amorphous Si₃N₄ surface with 4.3 NH₂ nm⁻² and 4.3 NH nm⁻², reaction N-H* + HfCp(NMe2)3 → N-Hf(C5H5)(NMe2)2* + HNMe2 (HfCp(NMe2)3 = (cyclopentadienyl)tris(dimethylamido)hafnium) at a full inhibitor layer of butanoic acid (bound by nPrCOOH + NH2* → C4H7O2* + NH3; 4.3 per nm²), 1.16 nm² cell
functional: HSE06-D3(BJ)//r²SCAN+rVV10
remark: not checked against measurements; from a constrained structure, not a true saddle; its edge-sharing tetrahedra may be unusually reactive; one patch of a glass that a learned potential made; the slab has a lower form
transition-state energy relative to the separated reactants: 4.96 eV
activation energy from the adsorbed state: 5.82 eV
transition-state energy difference between the inhibited and uninhibited surfaces (inhibited − uninhibited, each at its best site): 5.56 eV

amorphous SiO₂ with a methylated surface, used as a model of SiOCH, having 2.8 Si-CH₃ and 1.4 OH per square nanometer, reaction O-H* + Ru(tmm)(CO)3 → O-Ru(CO)3(tmm·H)* (Ru(tmm)(CO)3 = tricarbonyl(trimethylenemethane)ruthenium) at a full inhibitor layer of butylphosphonic acid (bound by BuPO3H2 + OH* → PC4H10O3* + H2O; 0.7 per nm²), 1.45 nm² cell
functional: optB88-vdW//r²SCAN+rVV10
remark: not checked against measurements; one patch of a glass that a learned potential made; the slab may have a lower form
transition-state energy relative to the separated reactants: 0.65 eV
activation energy from the adsorbed state: 1.42 eV
transition-state energy difference between the inhibited and uninhibited surfaces (inhibited − uninhibited, each at its best site): 0.42 eV
energy of the adsorbed products relative to the separated reactants: -0.38 eV

hydrogenated amorphous silicon carbide (SiC:H) with 42% H (modelled as Si40C44H60), reaction Si-CH3 + H2 → Si-H + CH4 of one molecule with one Si-CH3 bond, at one 1.88 Å bond picked as typical, with the attacked Si bonded to 4 C, and the leaving C to 3 H and 1 Si at angles of 106°, 108° and 120° to the bond
functional: PBE0-D3(BJ) on r²SCAN+rVV10 geometries
remark: barely checked against measurements; the glass is a bond-switching model; other bonds change too; probably about 0.2 eV too low, to judge by coupled cluster on molecules
TS energy (relative to the isolated molecule and bare glass): 2.94 eV
transition-state energy above the molecule's lowest state beside the bond: 2.87 eV

bare Cu(111) surface, reaction [C6H5N]H* + RuO4 → [C6H5N]ORuO2(OH)* at a full inhibitor layer of aniline (bound by aniline → C6H6N* + ½ H2; 5.4 per nm²), less one molecule per cell,, 1.48 nm² cell
functional: rev-vdW-DF2//r²SCAN+rVV10
remark: not checked against measurements
transition-state energy relative to the separated reactants: 0.30 eV
energy of the adsorbed products relative to the separated reactants: -1.44 eV

a-Al₂O₃ with a surface OH coverage of 7.2 per nm², reaction O-H* + AlMe2(OiPr) → O-AlMe(OiPr)* + CH4 (AlMe2(OiPr) = isopropoxodimethylaluminium) at a full inhibitor layer of (dimethylamino)trimethylsilane (bound by SiMe3(NMe2) + H* → SiC3H9* + C2H7N; 2.7 per nm²), less one molecule per cell,, 1.11 nm² cell
functional: rev-vdW-DF2//r²SCAN+rVV10
remark: not checked against measurements; one patch of a glass that a learned potential made; the slab has a lower form
transition-state energy relative to the separated reactants: -1.46 eV
activation energy from the adsorbed state: 0.68 eV
transition-state energy difference between the inhibited and uninhibited surfaces (inhibited − uninhibited, each at its best site): 0.14 eV
energy of the adsorbed products relative to the separated reactants: -2.34 eV
reaction energy to the fully separated products, referenced to the separated reactants: -3.35 eV

bare W(110) surface, reaction [S]* + AlMe2(OiPr) → Me* + [S]AlMe(OiPr)* (AlMe2(OiPr) = isopropoxodimethylaluminium) at a full inhibitor layer of butanethiol (bound by BuSH → C4H9* + S* + ½ H2; 2.7 per nm²), 1.48 nm² cell
functional: rev-vdW-DF2//r²SCAN+rVV10
remark: not checked against measurements; an unconfirmed saddle
transition-state energy relative to the separated reactants: 0.28 eV
activation energy from the adsorbed state: 0.85 eV

Si₅₂N₅₆H₁₆ supercell representing Si-rich amorphous SiN:H with 13 at% H, reaction Si-N + H2O → Si-OH + H-N of one molecule with one Si-N bond, at one 1.71 Å bond picked as typical, with the attacked Si bonded to 4 N, and the leaving N to 3 Si at angles of 105° and 117° to the bond
functional: r²SCAN on r²SCAN+rVV10 geometries
remark: barely checked against measurements; the glass is a bond-switching model; probably about 0.2 eV too low, to judge by coupled cluster on molecules; the attacked bond doesn't fully break
TS energy (relative to the isolated molecule and bare glass): 1.63 eV
transition-state energy above the molecule's lowest state beside the bond: 1.90 eV

Si₃₀C₁₀O₅₅H₃₀ model of organosilicate glass (SiCOH) with a methyl-to-silicon ratio of 1:3, reaction Si-CH3 + H2 → Si-H + CH4 of one molecule with one Si-CH3 bond, lowest found in a search over such bonds
functional: r²SCAN+rVV10
remark: barely checked against measurements; the glass is a bond-switching model; probably about 0.2 eV too low, to judge by coupled cluster on molecules
TS energy (relative to the isolated molecule and bare glass): 2.76 eV

carbon-doped oxide (SiCOH) with one CH3 per Si (amorphous Si₂₂C₂₂O₃₃H₆₆ model), reaction Si-O + HF → Si-F + H-O of one molecule with one Si-O bond, mean over 3 typical bonds
functional: r²SCAN on r²SCAN+rVV10 geometries
remark: barely checked against measurements; the glass is a bond-switching model; probably about 0.2 eV too low, to judge by coupled cluster on molecules; at some sites a higher saddle may lie on the way
TS energy (relative to the isolated molecule and bare glass): 0.99 eV
transition-state energy above the molecule's lowest state beside the bond: 1.27 eV

bare Mo(110) surface, reaction [C2H5O]* + HfCl4 → Cl* + [C2H5O]HfCl3 at a full inhibitor layer of ethanol (bound by EtOH → C2H5O* + ½ H2; 5.9 per nm²), 1.54 nm² cell
functional: rev-vdW-DF2//r²SCAN+rVV10
remark: not checked against measurements; the top may be a constrained point on the way into the layer
transition-state energy relative to the separated reactants: 0.58 eV

bare Ru(0001) surface, reaction Ru(PhEt)(Et-chd) → Ru(PhEt)* + Et-chd* (Ru(PhEt)(Et-chd) = (1-ethyl-1,4-cyclohexadiene)(ethylbenzene)ruthenium), 1.01 nm² cell
functional: r²SCAN+rVV10
remark: this method missed its lab check on barriers; a higher saddle may lie on the way
transition-state energy relative to the separated reactants: -2.11 eV

a-HfO₂ with a surface OH coverage of 6.7 per nm², reaction [C4H9S]* + MoO2Cl2 → Cl* + [C4H9S]MoO2Cl at a full inhibitor layer of butanethiol (bound by BuSH + OH* → C4H9S* + H2O; 3.3 per nm²), 1.19 nm² cell
functional: HSE06-D3(BJ)//r²SCAN+rVV10
remark: not checked against measurements; from a constrained structure, not a true saddle; one patch of a glass that a learned potential made; the constraint may raise the top; the products lie above the transition state
transition-state energy relative to the separated reactants: -0.77 eV

a-SiCN:H (39 at.% H, Si₃₆N₂₂C₂₈H₅₄), reaction Si-H + H2 → Si-H + H2 of one molecule with one Si-H bond, at one 1.48 Å bond picked for a low transition state, with the attacked Si bonded to 1 H and 3 C, and the leaving H to 1 Si
functional: PBE0-D3(BJ) on r²SCAN+rVV10 geometries
remark: barely checked against measurements; the glass is a bond-switching model; other bonds change too; probably about 0.2 eV too low, to judge by coupled cluster on molecules; the highest of 2 saddles
TS energy (relative to the isolated molecule and bare glass): 1.69 eV
transition-state energy above the molecule's lowest state beside the bond: 1.55 eV

hydroxylated m-ZrO₂(-111) slab carrying 4.5 bridging OH per nm², reaction Ru(tmm)(CO)3 → Ru(tmm)(CO)2* + CO (Ru(tmm)(CO)3 = tricarbonyl(trimethylenemethane)ruthenium) at a full inhibitor layer of bis(dimethylamino)dimethylsilane (bound by SiMe2(NMe2)2 + H* → SiC4H12N* + C2H7N; 2.3 per nm²), less one molecule per cell,, 1.33 nm² cell
functional: optB88-vdW//r²SCAN+rVV10
remark: not checked against measurements; an unconfirmed saddle
transition-state energy relative to the separated reactants: 0.35 eV
activation energy from the adsorbed state: 1.47 eV
transition-state energy difference between the inhibited and uninhibited surfaces (inhibited − uninhibited, each at its best site): -0.28 eV

4H-SiC(0001) with H on all other sites, reaction C3H8(g) → CH(CH3)2* + H* (dissociative adsorption) at two neighbouring top atoms (bare Si and bare Si), 0.98 nm² cell
functional: r²SCAN+rVV10
remark: this method missed its lab check on barriers; a higher saddle may lie on the way; a spin crossing wasn't calculated; its electronic state is in doubt
transition-state energy relative to the separated reactants: 0.60 eV

P-doped amorphous SiO2 (PSG) with eight Si atoms for every P atom (simulation cell Si₃₂P₄O₇₄), reaction P=O + HF → P(F)-OH of one molecule with one P=O bond, at one 1.46 Å bond picked for a low transition state, with the attacked P bonded to 4 O, and the double bond's O to 1 P
functional: r²SCAN+rVV10
remark: barely checked against measurements; the glass is a bond-switching model; other bonds change too; probably about 0.2 eV too low, to judge by coupled cluster on molecules; the highest of 2 saddles
TS energy (relative to the isolated molecule and bare glass): 0.00 eV
transition-state energy above the molecule's lowest state beside the bond: 0.65 eV

bare C54-phase TiSi₂(001), reaction Ru(tmm)(CO)3 → Ru(tmm)(CO)2* + CO* (Ru(tmm)(CO)3 = tricarbonyl(trimethylenemethane)ruthenium) at a full inhibitor layer of acetylacetone (enol) (bound by Hacac → C5H7O2* + H*; 2.6 per nm²), less one molecule per cell,, 1.57 nm² cell
functional: optB88-vdW//r²SCAN+rVV10
remark: not checked against measurements; from a constrained structure, not a true saddle; the inhibitors move aside, over an unknown barrier; the slab has a lower form
transition-state energy relative to the separated reactants: -1.38 eV
activation energy from the adsorbed state: 0.14 eV
transition-state energy difference between the inhibited and uninhibited surfaces (inhibited − uninhibited, each at its best site): 0.80 eV

a-TiO₂ with a surface OH coverage of 4.1 per nm², reaction [C5H5N]H* + HfCl4 → [C5H5N]HfCl3* + HCl at a full inhibitor layer of pyridine (bound by pyridine + H* → C5H6N*; 1.4 per nm²), 1.46 nm² cell
functional: optB88-vdW//r²SCAN+rVV10
remark: not checked against measurements; a lower path may exist; an unconfirmed saddle; one patch of a glass that a learned potential made; the reference layer relaxed to a lower form
transition-state energy relative to the separated reactants: -0.04 eV
activation energy from the adsorbed state: 1.58 eV

model native oxide of W: a-WO₃, 4.1 OH nm⁻², reaction [C2H3O2]* + MoO2Cl2 → Cl* + [C2H3O2]MoO2Cl at a full inhibitor layer of acetic acid (bound by AcOH + OH* → C2H3O2* + H2O; 3.4 per nm²), less one molecule per cell,, 1.46 nm² cell
functional: HSE06-D3(BJ)//r²SCAN+rVV10
remark: not checked against measurements; from a constrained structure, not a true saddle; one patch of a glass that a learned potential made
transition-state energy relative to the separated reactants: 1.26 eV
activation energy from the adsorbed state: 2.27 eV

amorphous Si₂N₂O (1.7 NH₂/nm², 3.4 OH/nm², 3.4 NH/nm²), reaction O-H* + BCl3 → O-BCl2* + HCl, 1.18 nm² cell
functional: optB88-vdW//r²SCAN+rVV10
remark: r2SCAN+rVV10 missed its lab check on barriers; a lower path may exist; a proton moves first, over the path's highest saddle; its edge-sharing tetrahedra may be unusually reactive; one patch of a glass that a learned potential made; the slab has a lower form
transition-state energy (relative to the separated reactants, after a proton's move): -1.35 eV
transition-state energy of a proton's move on adsorption (relative to the separated reactants): -0.91 eV

Cu₂O(100) with bridging OH at an areal density of 5.6/nm², standing in for copper's native oxide, reaction O-[C3H9Si]* + MoCl5 → O-MoCl4* + [C3H9Si]Cl at a full inhibitor layer of (dimethylamino)trimethylsilane (bound by SiMe3(NMe2) + H* → SiC3H9* + C2H7N; 2.8 per nm²), less one molecule per cell,, 1.43 nm² cell
functional: HSE06-D3(BJ)//r²SCAN+rVV10
remark: not checked against measurements; an unconfirmed saddle; its electronic state is in doubt
transition-state energy relative to the separated reactants: 0.19 eV
activation energy from the adsorbed state: 2.35 eV

bare TiN(100), reaction Mo(cht)(CO)3 → Mo(cht)(CO)2* + CO* (Mo(cht)(CO)3 = tricarbonyl(cycloheptatriene)molybdenum), 1.16 nm² cell
functional: optB88-vdW//r²SCAN+rVV10
remark: r2SCAN+rVV10 missed its lab check on barriers
transition-state energy relative to the separated reactants: -0.85 eV